tetragonal H2 Ni1 O3 Sr3 (space group No. 123), double counting: following, kelvin: 600 by PBEsol+DMFT at 600 K → percentage of magnetic-ion-derived states at the poorer edge of the DMFT gap Eg, reported as 0 if Eg is zero or set by a wide band 0.0 %